Simulation summary

r2SCAN-D4/SMD//B3LYP-D4 with 12 explicit outer waters gives the complexation of aqueous Ru(OH)4(H2O)2 by C2H2O4 to form RuO(C2O4)(H2O)3 plus 2 H2O (ligand, in any protonation state: oxalate) (remark: not checked against measurements, and ωB97M-V/SMD's mean absolute error on binding constants is 2.5 log units) a common logarithm of the reaction equilibrium constant at 25 °C of 6.0.